{"formula": "Fe3Co2", "sg": "Fmmm, No. 69", "xc": "PBEsol", "formation energy [eV/atom]": 0.04}
{"formula": "PdPBr", "sg": "P212121", "xc": "PBE", "volume [Å³/atom]": 21.8}
{"formula": "TaNbAsP (100) surface", "sg": "Imm2, No. 44", "case": "10.2 Å thick film", "xc": "PBE", "density of states within about 0.2 eV of the Fermi level [states/eV per atom]": 0.492}
{"formula": "TiMo3N4", "sg": "P-6m2, No. 187", "case": "S_N center (next to 3 Mo and 3 Ti), 25% S-doped", "xc": "r²SCAN", "lattice constant a [Å]": 2.926, "lattice constant c [Å]": 11.85, "mean distance from the doped site to its 6 nearest neighbours [Å]": 2.432, "change in volume per atom [%]": 10.54}
{"formula": "wurtzite cadmium(II) selenide (10-10) surface", "case": "3.7 Å thick film", "xc": "HSE06@PBE", "electron affinity [eV]": 3.58, "measured": "CdSe (P63mc): electron affinity = 4.95 eV (approximate value)"}
{"formula": "VIr3", "sg": "I4/mmm, No. 139", "case": "Au_Ir center (site 2 of 2), 1/24 substitution", "xc": "PBEsol", "substitution energy [eV]": 1.11}
{"formula": "TiMoSi2", "sg": "Pmn21, No. 31", "case": "Zr_Ti center, 25% Zr-doped", "xc": "PBEsol", "density of states within about 0.4 eV of the Fermi level [states/eV per atom]": 0.556}
{"formula": "Cd2SeTe", "sg": "R3m, No. 160", "case": "I_Se center, 1/7 substitution", "xc": "r²SCAN", "remark": "doubtful: it includes the strain energy of another functional's geometry", "substitution energy [eV]": 1.02}
{"formula": "TlGaSeTe", "case": "As substituting for Te in a sheet, 25% As", "xc": "PBE+D3(BJ)", "remark": "doubtful", "work function [eV]": 4.84}
{"formula": "In6P5As", "sg": "C222, No. 21", "case": "P_i (q = 0) center, relative to the pure elements, supercell of 24 atoms", "xc": "r²SCAN", "formation energy [eV]": 2.92}
{"formula": "AuTlI4", "sg": "P21/c, No. 14", "case": "two-dimensional structure, 1 layer thick", "xc": "PBEsol", "electron affinity [eV]": 5.26}
{"formula": "In2SeS", "sg": "R3m, No. 160", "xc": "HSE06@PBE", "calculated band gap [eV]": 0.97}